Computed values

At the DFT (r2SCAN) level, a vanadium-for-In substitution in GaInZnO$_{4}$ in R3m (ordered model, q = +1, S = 1/2) shows a distance from V to O (the nearest O) of 1.88 Å, a stretching force constant between V and O (the nearest O) of 5.5 eV/Å², a distance from V to O (the 2nd to 3rd nearest O) of 1.98 Å, a stretching force constant between V and O (the 2nd to 3rd nearest O) of 2.9 eV/Å², a distance from V to O (the 4th nearest O) of 2.02 Å and a stretching force constant between V and O (the 4th nearest O) of 1.1 eV/Å².